First-principles data

formula & system & method & remark & result \\
\hline
polar Pca2₁ phase of Hf$_{0.5}$Zr$_{0.5}$O$_{2}$ with 12.5 cat.% In and 12.5 cat.% Ta & stress-free, one quasi-random Hf12Zr12In4Ta4O64 cell, uniform polarization reversal through the tetragonal structure & r²SCAN & not checked against measurements & switching barrier 55.8 meV per formula unit; energy of the reversed state relative to the start, with the dopants left in place -0.8 meV per formula unit; spontaneous polarization (half the charge switched along c) 50.2 μC/cm² \\
polar orthorhombic HfO$_{2}$ with Si substituting for 6.25% of the cations & (001) film at +1% biaxial strain, one quasi-random Hf30Si2O64 cell, uniform polarization reversal through the tetragonal structure & HSE06 on r2SCAN+rVV10 geometries & not checked against measurements; the polar phase is strongly distorted; the tetragonal structure is distorted & switching barrier 25.6 meV per formula unit \\